Computed values

| Compound | Symmetry | System | experiment | Theory | Remark | Result |
|---|---|---|---|---|---|---|
| BaSr2CaSe4 | P2/m | point defect Te_Se (next to 2 Ba, 1 Ca and 3 Sr), site fraction 1/16 | - | HSE06 | - | theoretical widest gap near the Fermi level 2.847 eV; theoretical gap between filled and empty levels 2.847 eV |
| Ti2WSi2 | P4/mbm | - | - | r²SCAN | - | density of states within about 0.4 eV of the Fermi level 0.420 states/eV per atom |
| Sc3As2Se | C2/m | Sn substituting for As, 1 in 10 | - | PBEsol | - | substitution energy 2.0 eV |
| AgGaTe2 | I-42d | point defect Rh_Ag, site fraction 1/8 | - | r²SCAN | - | lattice constant a 6.326 Å; lattice constant c 12.11 Å; mean distance from the doped site to its 4 nearest neighbours 2.603 Å; change in volume per atom -1.182 % |
| Ba3Ga2 | C2/c | (1 1 0)-oriented surface, 6.1 Å thick layer | - | HSE06 | - | work function 2.2 eV |
| Nb | P63/mmc | point defect Mo_Nb (16-fold site), site fraction 1/36 | - | HSE06 | - | density of states within about 0.4 eV of the Fermi level 0.538 states/eV per atom |
| AlSb | P42/mnm | (1 0 0)-oriented surface, 7.5 Å thick layer | AlSb (zincblende, F-43m): electron affinity = 3.65 eV | r²SCAN | - | electron affinity 4.6 eV |
| Hf2Zr2TaS10 | P-3m1 | point defect v_Zr×, 45 atoms per supercell | - | r2SCAN+D3(BJ) | - | density of states within about 0.4 eV of the Fermi level 0.365 states/eV per atom |
| Ni6SiS2 | I4mm | (100) surface, 5.2 Å film | - | PBEsol | - | surface energy 1.6 J/m2 |
| Sr2Au4ZnSi3 | C222 | point defect Sn_Si (5-fold site), site fraction 1/9 | - | PBEsol | - | density of states within about 0.4 eV of the Fermi level 0.385 states/eV per atom |
| ZnAl4GeN6 | Cm | point defect v_Al× (site 1 of 2), 36 atoms per supercell | - | r2SCAN+rVV10 | - | theoretical widest gap near the Fermi level 2.116 eV; theoretical gap between filled and empty levels 0.000 eV |
| Ga5N4P | R3m | point defect v_Ga× (site 2 of 5), 30-atom supercell, elemental reference states | - | HSE06 | doubtful: it includes the strain energy of another functional's geometry | formation energy 7.1 eV |